r²SCAN+D3(BJ) gives a sheet of CaH2O2 (space group P-3m1) (2 layers) an E_vac − E_VBM of 5.12 eV.
DFT-PBEsol gives the (100) facet of tetragonal HfO₂ (t_film = 7.2 Å) an E_vac − E_VBM of 5.96 eV.
DFT-PBEsol predicts that the (112̄0) facet of ordered In₀.₈Al₀.₂As (space group R3m, #160) (t_film = 6.4 Å) has an E_vac − E_VBM of 5.03 eV.
SCAN predicts that the (110) surface of rock-salt SrS (space group Fm-3m) (16.9 Å film) has an E_vac − E_VBM of 4.29 eV.
rev-vdW-DF2 predicts that the (010) facet of ordered Sn₀.₅Ge₀.₅Te (space group Cm, #8) (t_film = 6.5 Å) has an E_vac − E_VBM of 4.53 eV.
DFT (LDA) gives the (010) surface of monoclinic Cu2GeS3 (space group Cc) (16.7 Å film) an E_vac − E_VBM of 5.29 eV.
r²SCANh predicts that the (112̄0) facet of La₃YO₆ (space group P3m1, #156) (t_film = 3.8 Å) has an E_vac − E_VBM of 4.80 eV.
PBE+D3(BJ) gives the (112̄0) facet of ordered InAs₀.₅Sb₀.₅ (space group P3m1, #156) (t_film = 8.9 Å) an E_vac − E_VBM of 4.90 eV.